crystal, symmetry, system, functional, remark, cell volume per atom [Å³/atom]
TaRuC2, P-6, -, MACE-MPA-0 (machine-learned potential), -, 11.3
Au₂Ca₃HgSr₃Zn, Amm2, -1.2% biaxial strain in the (001) plane, PET-OMAD-S (machine-learned potential), -, 29.5
O₆PbSnTi₂, P4mm, -, DFT-PBEsol, -, 13.0
Mg2Dy3Mn13, C2/m, -, DFT-PBE, -, 15.4
ThCr2Si2-type As₂LaPd₂, -, -, DFT-PBE, -, 19.9
Fe6PdNi, P4/mmm, -, EAM (force field), doubtful: it relaxed to a cell whose proportions differ from the given one's by over 8%, 12.0
AsW, P6₃mc, -, DFT-PBE, -, 17.5
BiSScTe₂, R3m, -, PBE+D3(BJ), -, 27.9